silicon dangling bond back-bonded to three N atoms with an S atom added, near the interface of Si3N4 on the polar faces of GaN, 1.0 Å into the amorphous Si3N4 from interface 2, the N face, (000-1), of GaN against Si3N4 | TASK (remark: one site in one model; a metastable level in HSE06; a lower structure may be missing; the passivant also bonds to other atoms; its rebonding leaves an atom further out short of a bond; involves a charge at which the stack's own anions bond to each other; the same calculation in HSE06 missed its lab check) | trap energy ET − EV for the +1/0 transition, with respect to the GaN valence band 1.76 eV